Calculated properties

We ran PBEsol on YIn<sub>3</sub>N<sub>4</sub> in R-3m, no. 166 (with the lattice vectors of YSc<sub>3</sub>N<sub>4</sub>) and found that its mean NN distance is 2.283 Å and its avg. NN distance at the In site (6 neighbors) is 2.281 Å.